At the DFT-PBEsol level, a Na_Y center in VYO4 [I41/amd] (sublattice concentration 1/6) shows a substitution energy of 10.14 eV.
According to HISS+SOC, the (110) face of CsBr2 [I4/mmm] (t_film = 3.4 Å) has a calculated band gap of 3.77 eV.
According to DFT-HSE06, the (010) face of CdSr2Sb2 [Cmc21] (t_film = 8.8 Å) has an electron affinity of 2.12 eV.
According to DFT-r2SCAN, AlInAsSb [Pm] has a lattice constant a of 7.508 Å, a lattice constant b of 4.337 Å and a lattice constant c of 10.61 Å.
According to r2SCAN+rVV10, Au substituting for Co (site 3 of 3) in RuCoAl2 [P4mm] (1 in 12) has a density of states within about 0.4 eV of the Fermi level of 0.496 states/eV per atom.
According to MS0, GaSc2Te [Cmcm] has a density of states within about 0.2 eV of the Fermi level of 0.660 states/eV per atom.
According to r2SCANh, Pd2K4TeSe3 [Cm] (remark: doubtful: it includes the strain energy of another functional's geometry) has an energy of mixing from K2PdSe2 and K2PdTe2 in the Cmc21 structure of 10.04 meV/atom.
At the DFT-r2SCAN level, the (10-10) surface of Pd6Ge2Sb [P-62m] (12.3 Å film) shows a density of states within about 0.2 eV of the Fermi level of 0.234 states/eV per atom.
According to r2SCAN+SOC, a neutral H_i center in RhNb7 [R-3m] (periodic cell with 32 atoms) has a density of states within about 0.4 eV of the Fermi level of 0.799 states/eV per atom.
At the DFT-PBEsol level, the (010) face of Au6PdMg2 [C2/m] (t_film = 5.9 Å) shows a density of states within about 0.2 eV of the Fermi level of 0.406 states/eV per atom.
At the DFT-PBEsol level, a (001) surface slab of Y5GeTe4 (thickness ~9 Å, Lu replacing the outermost Y atoms) shows a mean distance to the nearest neighbour of 2.866 Å, a height between the outermost atoms of 6.361 Å and a distance from a replaced site to the nearest atom of the rest of the film of 2.657 Å.
According to DFT-HSE06, a neutral Sb vacancy in Mg4SnSb [P4/mmm] (48-atom cell) (remark: doubtful) has a density of states within about 0.4 eV of the Fermi level of 0.284 states/eV per atom.
At the DFT-PBEsol level, a (110) film of RuPt3 (about 10 Å thick ({100} on the underlying cubic axes), with Ni for the outermost Pt) shows a density of states within about 0.2 eV of the Fermi level of 1.470 states/eV per atom, a spin polarisation near the Fermi level of -1.43 % and a largest spin moment on one atom of 0.561 μB.
At the DFT-r2SCAN level, the (11-20) face of SnSc4C2Se [P-6m2] (t_film = 3.4 Å) shows a work function of 3.36 eV.
At the BLYP level, the (110) face of Al2Se3 [Imm2] (t_film = 18.1 Å) shows an ionization potential of 5.89 eV.
At the DFT-PBEsol level, Sn4Pb2S4TeSe [Cm] shows a formation energy of -0.41 eV/atom.
According to DFT-r2SCAN, the (100) face of InNi5 [Cmmm] (t_film = 3.6 Å) has a magnetic moment of 0.56 μB/atom.
At the DFT-PBEsol level, Rh2AuIr13 [C2] (two widely spaced dopants) (remark: doubtful) shows an interaction energy of the pair (negative for attraction) of 0.045 eV.
According to optPBE-vdW, Zn5TeS2Se2 [P1] has a volume of 23.5 Å³/atom.
At the r2SCAN+SOC level, a Hf_Zr center (14-fold site) in AlZr3N [Cmcm] (doped with 8.33% hafnium) shows a density of states within about 0.4 eV of the Fermi level of 0.542 states/eV per atom.
According to MACE-MPA-0 (machine-learned potential), CdSr2O3 [Immm] has a shear modulus (Hill average) of 47.60 GPa, a Young's modulus (Hill average) of 121.8 GPa, a Poisson's ratio (Hill average) of 0.279, a longitudinal speed of sound in a polycrystal of 5.186 km/s, a transverse speed of sound in a polycrystal of 2.872 km/s and an elastic Debye temperature of 377.3 K.
At the DFT-PBEsol level, the (101) surface of Li2O [P42/mnm] (12.4 Å film) shows an ionization potential of 4.00 eV.
According to DFT-HSE06, a Ge_In center in BiIn [P4/nmm] (sublattice concentration 1/16) has a density of states within about 0.4 eV of the Fermi level of 0.288 states/eV per atom.
According to PBEsol+DMFT, CoZrSiGe [R3m] has a largest lasting moment of a d shell in the paramagnet of 0.122 μB and a largest instantaneous moment of a d shell of 1.335 μB.